## gas-phase ion-pair formation e⁻ + ReO(OMe) → ReO⁻ + OCH3⁺ (rearranged) + e⁻
PBE0-D3(BJ)//ωB97X-D3(BJ) results
remark: not checked against measurements
thermochemical threshold at 0 K: 10.36 eV

## electron ionization of gaseous Mo(CO)₃(NH₃) with neutral loss of Mo(CO)₂(NH₃) to leave CO⁺ and 2 free electrons
B2GP-PLYP-D3(BJ)//ωB97X-D3(BJ) results
remark: not checked against measurements; a ground state's spin is unsure
thermochemical threshold at 0 K: 16.71 eV

## gas-phase electron-impact dissociative ionization e + ZnCl₂(PH₃) → ZnCl₂⁺ + PH₃ + 2e
CCSD(T)//ωB97X-D3(BJ) results
remark: not checked against measurements
thermochemical threshold at 0 K: 12.14 eV

## gas-phase dissociative electron attachment e⁻ + SiMeCl2 → SiMeCl⁻ + Cl
ωB97M-V//ωB97X-D3(BJ) results
remark: not checked against measurements
thermochemical threshold at 0 K: 2.53 eV

## dipolar dissociation (DD) channel e⁻ + PtOCl → Cl⁻ + [PtO]⁺ + e⁻ (gas phase)
CCSD(T)//ωB97X-D3(BJ) results
remark: not checked against measurements; some of this molecule's thresholds have a large triples correction; a ground state's spin is unsure
thermochemical threshold at 0 K: 9.70 eV

## dipolar dissociation (DD) channel e⁻ + BClI → Cl⁻ + [BI]⁺ + e⁻ (gas phase)
PBE0-D3(BJ)//ωB97X-D3(BJ) results
remark: not checked against measurements
thermochemical threshold at 0 K: 9.53 eV

## gas-phase electron-impact dissociative ionization e + PtO(OH)₂ → Pt(OH)₂⁺ + O + 2e
PBE0-D3(BJ)//ωB97X-D3(BJ) results
remark: not checked against measurements; a ground state's spin is unsure
thermochemical threshold at 0 K: 12.55 eV

## dipolar dissociation (DD) channel e⁻ + GeFBr₂ → Br⁻ + [GeFBr]⁺ + e⁻ (gas phase)
B2GP-PLYP-D3(BJ)//ωB97X-D3(BJ) results
remark: not checked against measurements
thermochemical threshold at 0 K: 8.42 eV

## gas-phase dissociative electron attachment e⁻ + IrMe(CO)2 → IrMe(CO)⁻ + CO
r2SCAN-D4//ωB97X-D3(BJ) results
remark: not checked against measurements
thermochemical threshold at 0 K: 0.21 eV

## the gas-phase dissociative ionization e⁻ + HfF4(NH3) → HfF3(NH3) + F⁺ + 2 e⁻
CCSD(T)//ωB97X-D3(BJ) results
remark: not checked against measurements
thermochemical threshold at 0 K: 24.42 eV

## the gas-phase dissociative electron attachment e⁻ + RhF(NH2) → RhF⁻ + NH2
r2SCAN-D4//ωB97X-D3(BJ) results
remark: not checked against measurements; a ground state's spin is unsure; an electronic state is unsure
thermochemical threshold at 0 K: 1.53 eV

## dipolar dissociation (DD) channel e⁻ + WBr₆ → Br⁻ + [WBr₅]⁺ + e⁻ (gas phase)
PBE0-D3(BJ)//ωB97X-D3(BJ) results
remark: not checked against measurements
thermochemical threshold at 0 K: 6.40 eV